Computed values

Calculations on Ti-doped tetragonal Hf0.5Zr0.5O2 (P42/nmc) with 6.25% of the cation sites substituted (-1% biaxial strain relative to the polar phase's (001) plane, lowest-energy orientation for this phase, one Hf15Zr15Ti2O64 SQS cell) with r2SCAN+rVV10 yield an effective coordination number of O of 3.2 and an average length of bonds to O of 2.113 Å.